Computed values

Calculations on a Cr atom occupying a Ti lattice site in rutile TiO$_2$ (space group P4$_2$/mnm, tetragonal) (q = 0, S = 1, approximate C2 symmetry) with DD-PBE0 on HSE06 geometries yield a N↑ − N↓ summed over all Cr atoms of 1.97 electrons, a N↑ − N↓ summed over all O atoms of -0.06 electrons and a N↑ − N↓ summed over all Ti atoms of 0.09 electrons.
With r²SCAN on HSE06 geometries, we obtain for In on a lattice site paired with Cr at an interstitial site in Si (defect charge +1, total spin 2, approximate point group Cs) a N↑ − N↓ summed over all Cr atoms of 3.60 electrons, a N↑ − N↓ summed over all In atoms of -0.02 electrons and a N↑ − N↓ summed over all Si atoms of 0.42 electrons.